| crystal | system | functional | remark | result |
|---|---|---|---|---|
| amorphous In-Ga-Zn-O (In:Ga:Zn = 2:2:1) | Zn atom (bonded to 6 O; to 5 O without the defect; 2.59 Å from the defect) at interstitial H (charge +1; as a hydroxyl; nearest metals Zn at 2.4 Å, Zn at 2.6 Å, In at 2.7 Å, In at 2.7 Å and In at 2.8 Å) | DFT-r2SCAN | such values missed their lab check; a learned potential made the glass | quadrupole coupling C_Q of ⁶⁷Zn -14.3 MHz; field-gradient asymmetry η 0.49 |
| fourth intermediate in the aqueous cleavage of the Zr-O bond of Zr(OH)3-OZr(OH)3 (a cluster model of ZrO2) by H3PO4 | 3 further explicit waters, etchant at 1 mol/L, a path on which the metal first binds the new group; at this point: with the bond whole and a new group other than water on the metal | ωB97M-V/SMD//B3LYP-D4 | - | Zr-O Wiberg bond order (bond to the leaving group) 0.46; intrinsic atomic orbital charge on the central Zr 1.74 e; intrinsic atomic orbital charge on the leaving O -0.82 e |
| amorphous Al2SiO5 | reaction Si-O + H2O → Si-OH + H-O of one molecule with one Si-O bond, at one 1.57 Å bond picked for a low transition state, with the attacked Si bonded to 4 O, and the leaving O to 1 Si and 1 Al at an angle of 147° to the bond | PBE0-D3(BJ) on r2SCAN+rVV10 geometries | a learned potential made the glass; the attacked bond doesn't fully break | calculated gap of the cell at Γ (at the transition state) 6.07 eV; calculated gap of the cell at Γ (in the product) 6.19 eV |
| mono-H-terminated Si(100)-(2×1) (one H bonded to each dimer atom) | etch step (*Si)2(*SiH)SiCl + HCl(g) → (*Si)2SiCl2 + *SiH2 (HCl breaking the Si-Si dimer bond), A = 1.18 nm² per surface cell | HSE06-D3(BJ)//r2SCAN+rVV10 | not checked against measurements | reaction energy (from the separated reactants to the product) -0.76 eV |
| GaP (gallium monophosphide) | Ti_Ga defect, lowest-energy configuration for each charge state | DD-r2SCAN | not checked against measurements | isotropic principal value of the elastic dipole (positive if it expands the crystal) (charge -1, Fermi level at the valence band top) 4.0 eV |
| gas-phase dissociative electron attachment e⁻ + Ag(MeCp) → Ag + MeCp⁻ | - | r2SCAN-D4//ωB97X-D3(BJ) | not checked against measurements | thermochemical threshold energy at 0 K -0.13 eV |
| interstitial Pt inside the layer in free-standing monolayer 1T-PtS2 | - | DFT-HSE06 | the same atoms are lower as another defect; such sites, shapes and spins missed their lab check | net spin moment (charge +1) 1 μB; net spin moment (charge 0) 0.0 μB |
| •C≡Si3 defect near the SiO2/4H-SiC(1-100) interface | 0.2 Å into the 4H-SiC from interface 1, total charge 0, reaction: C• + H2 → C-H + H | HISS + transition-state theory with a kT/h prefactor | one path at one site in one model; the same calculation in HSE06 missed its lab check | log10 of the zero-point-corrected forward rate per second (at 125 °C) 6.6; log10 of the zero-point-corrected forward rate per second (at 400 °C) 9.4; log10 of the zero-point-corrected reverse rate per second (at 125 °C) 6.3; log10 of the zero-point-corrected reverse rate per second (at 400 °C) 9.2 |